Computed values

- Cu2ZnO4 (Fd-3m), compare: mixture: DFT (PBE) volume per atom (PBE) 10.57 Å3/atom, formation energy (DFT-PBE) -0.664 eV per atom, max. atomic moment μ_max (PBE) 0.89 μB
- N2H8S2O5 (P1), spin polarization neglected: r2SCAN+D4 theoretical density 1.84 g/cc
- PdCl2 (P-1): hybrid DFT (HSE06) calculated direct band gap 2.31 eV
- Cs2PtI2Cl4 (I4/mmm): HSE06 under pressure (with r2SCAN+rVV10's cells and pressures) volume deformation potential a_V of the smallest direct HSE06 gap 3.53 eV
- TiP2O6 (R-3), gap: G0W0, wavelength: 589, thickness: 500: G0W0@r2SCAN calculated G0W0 band gap to which the spectrum is shifted 4.70 eV
- CoMnMoO6 (P-42_1m): r2SCAN+rVV10 calculated energy band gap 0.00 eV
- RbPdF4 (P4/mmm): DFT (r2SCAN) formation energy from the elements -2.05 eV per atom
- Nd2MgSnO6 (P2_1/c): DFT (r2SCAN) volume per atom 12.7 Å3/atom
- cadmium hydroxychloride (P6_3mc): r2SCAN+D4 formation energy from the elements -1.32 eV per atom; vs observed: formation enthalpy = -119 kcal/mol, or -1.29 eV/atom (298 K)
- cotunnite hafnium oxide (Pnma): DFT (r2SCAN) theoretical density 11.76 g/cc, cohesive energy 7.70 eV per atom; vs observed: HfO2 (monoclinic, P21/c): cohesive energy = 7.81 eV per atom (atomization enthalpy at 298 K, thermochemical cycle); HfO2 (tetragonal, P42/nmc): density = 10 g/cm³
- La2SbH3 (P-3m1): r2SCANh calculated direct band gap 1.85 eV, calculated band gap including spin-orbit coupling 1.33 eV, theoretical density 6.01 g/cc, energy above the lowest-energy combination of other phases 23 meV atom⁻¹
- ThV2O6 (Cmmm): r2SCAN+U theoretical density 6.54 g/cc, energy above the lowest-energy combination of other phases 62 meV atom⁻¹, DOS(E_F) 0.12 per eV per atom
- HfTi2O6 (P-31m): DFT (r2SCAN) electronic contribution to the dielectric constant from r2SCAN 5.73
- ErPdSi (Imm2): DFT (PBE) (remark: 4f moments left out) magnetic moment 0.00 μB/atom
- Cs3YF6 (I4/mmm): DFT (r2SCAN) formation energy from the elements -3.49 eV per atom
- LaIrTe (P2_13): DFT (PBE) formation energy from the elements -0.86 eV per atom
- quaternary Heusler HfVCrAl: r2SCAN+rVV10 magnetic moment 0.00 μB/atom
- UTa3WC5 (R3m): DFT (r2SCAN) calculated energy band gap 0.00 eV
- Pd2HgSb2 (P6_3/mmc): r2SCAN+rVV10 theoretical density 10.13 g/cc, energy above the lowest-energy combination of other phases 111 meV atom⁻¹, cohesive energy 3.28 eV per atom, DOS(E_F) 0.36 per eV per atom
- BaTh2FeAs6 (P2_1/m): DFT (r2SCAN) theoretical density 7.48 g/cc, energy above the lowest-energy combination of other phases 30 meV atom⁻¹, cohesive energy 4.61 eV per atom, DOS(E_F) 0.21 per eV per atom
- Mn4SiTe2 (P4/nmm), transition: Néel: r2SCAN linear response paramagnetic Curie temperature θ_p from linear-response theory -2453 K
- RbBa2(N3)5 (P2/c): G0W0@r2SCAN, before the exciton one-shot GW bandgap before subtracting the exciton binding energy 6.94 eV
- Cs2NaSb (P6_3/mmc): r2SCANh formation energy from the elements -0.57 eV per atom
- BaSrFe4O8 (P-31m): DFT (PBE) magnetic moment 0.00 μB/atom
- IrAsTe (Pmn21): r2SCAN+D4 volume per atom 20.5 Å3/atom
- Cs3PtO3I (P6_3/m): hybrid DFT (HSE06) calculated direct band gap 2.95 eV
- Ca5MgPb3 (P3m1): DFT (r2SCAN) magnetic moment 0.00 μB/atom
- Rb2NbVH6 (P-3m1): r2SCAN+rVV10 theoretical density 3.19 g/cc, energy above the lowest-energy combination of other phases 89 meV atom⁻¹, cohesive energy 2.96 eV per atom
- ThGeF8 (Cmcm): r2SCAN+rVV10 theoretical density 5.60 g/cc, energy above the lowest-energy combination of other phases -28 meV atom⁻¹, cohesive energy 5.29 eV per atom
- Sr3CrRuO7 (I4mm): DFT (r2SCAN) theoretical density 5.71 g/cc, energy above the lowest-energy combination of other phases 40 meV atom⁻¹, cohesive energy 5.43 eV per atom, DOS(E_F) 0.28 per eV per atom
- PaTi2O2 (Cmmm): DFT (r2SCAN) formation energy from the elements -2.24 eV per atom
- RbTlTe2 (I4/mcm): HSEsol calculated direct band gap 1.30 eV, calculated band gap including spin-orbit coupling 0.63 eV, theoretical density 6.28 g/cc, energy above the lowest-energy combination of other phases -7 meV atom⁻¹